Computed values

Task: estimate the DFT-PBE result for a (10-10)-oriented surface of CuZn (R-3m) (thickness t = 4.5 Å).
Answer: electron work function 4.37 eV

Q: What does rSCAN give for a freestanding sheet of NbSTe (R3m) (layer count 2) (remark: doubtful)?
A: The electron work function is 5.06 eV.

Task: estimate the WC result for a (110) film of TiH2 (about 8 Å thick).
Answer: electron work function 2.81 eV

Task: estimate the DFT-r2SCAN result for the (11-20) surface of AgCu2Sn (P-6m2) (6.1 Å film) (remark: doubtful: the cells may differ in a second way, such as a distortion that only some of them made, so their differences needn't come from the stated change).
Answer: electron work function 4.33 eV